r2SCAN+rVV10 run on clean (0001) facet of Ru, bis(dimethylamino)dimethylsilane adsorbed, simulation cell cross-section 1.01 nm² finished: shortest distance from the molecule's N to the surface's Ru = 2.30 Å, elongation of the molecule's most stretched Si-N bond on adsorption = 4 %, net Bader charge of the adsorbed molecule = 0.05 e